According to PBEsol, the K-Mg-Bi compound KMg<sub>4</sub>Bi<sub>3</sub> [P4/mmm] has a bulk modulus of 22 GPa.